Within DFT-PBEsol, silver aluminium sulfide (space group P3m1) is found to have a static dielectric constant ε0 of 19.7. Within DFT-PBEsol, Na₂YGaS₄ (space group I-4) (remark: doubtful: it relaxed to a cell whose proportions differ from the given one's by over 8%) is found to have a static dielectric constant ε0 of 8.2. Within DFT-PBEsol, Sr₂AsCl (space group R-3m) (+3% (0001) biaxial strain, out-of-plane dimension fixed) (remark: doubtful) is found to have a static dielectric constant ε0 of 19.2. α-magnesium sesquicarbide (-3.6% (001) biaxial strain, out-of-plane dimension fixed) was studied in DFT (LDA), where its static dielectric constant ε0 equals 9.7. Within DFT-PBEsol, Na₃H₂At (space group I4/mmm) (under biaxial strain of +1% in the (001) plane) is found to have a static dielectric constant ε0 of 10.5. Ca2Y4SO7 (space group R3m) (on the lattice of Ca2In4SO7) was studied in DFT-PBEsol, where its static dielectric constant ε0 equals 14.2. Within DFT-PBEsol, MgCd₂BeSSe₃ (space group Pm) (remark: doubtful) is found to have a static dielectric constant ε0 of 10.5. Within r2SCAN+D3(BJ)-ATM, MgZn3STe3 (space group R3m) is found to have a static dielectric constant ε0 of 9.5. Within DFT-PBEsol, Sr₂ZnS₂F₂ (space group P-4m2) is found to have a static dielectric constant ε0 of 11.3. YGaO₃ (space group R32) was studied in r2SCAN+D3(BJ)-ATM, where its static dielectric constant ε0 equals 17.8. Within DFT-PBEsol, GaAl6BN8 (space group P-4m2) is found to have a static dielectric constant ε0 of 9.3. Within DFT-PBEsol, Cs2RbTlPd2S4 (space group Cm) (+1.12% shear strain between [001] and [010]) (remark: doubtful) is found to have a static dielectric constant ε0 of 15.0. Within DFT-PBEsol, Al₅P₂As₃ (space group I-4m2) (under biaxial strain of +1% in the (110) plane) is found to have a static dielectric constant ε0 of 11.2. Within DFT-PBEsol, Zn₃Al₂O₆ (space group R3m) is found to have a static dielectric constant ε0 of 10.6. Within DFT-PBEsol, lithium zinc phosphate (space group I-4) is found to have a static dielectric constant ε0 of 5.7. Within r2SCAN+D3(BJ)-ATM, Li₄OBr₂ (space group I4/mmm) is found to have a static dielectric constant ε0 of 11.7. SrBi₂O₆ (space group P-31m) (under 6 GPa pressure) was studied in DFT-r2SCAN, where its static dielectric constant ε0 equals 10.6. C2INO (space group P-1) was studied in r2SCAN+D3(BJ)-ATM, where its static dielectric constant ε0 equals 3.4. Within r2SCAN+D3(BJ)-ATM, Zn₂Sb₂O₇ (space group C2/m) is found to have a static dielectric constant ε0 of 10.5. As measured, unstrained ZnGeP2 (chalcopyrite, I-42d) has a static permittivity of 11.48. chalcopyrite ZnGeP2 (space group I-42d) (+2.25% shear strain between [100] and [001]) was studied in DFT-r2SCAN, where its static dielectric constant ε0 equals 12.2. Within r2SCAN+D3(BJ), BAl₃P₃As (space group P3m1) (remark: doubtful) is found to have a static dielectric constant ε0 of 10.0. CsZnI₃ (space group Cmc2₁) (under 3 GPa pressure) was studied in DFT-r2SCAN, where its static dielectric constant ε0 equals 6.3. Within DFT-r2SCAN, RbTaSCl₄ (space group C2) is found to have a static dielectric constant ε0 of 6.4. Within DFT-r2SCAN, SrGa4S7 (space group C2/c) is found to have a static dielectric constant ε0 of 10.0.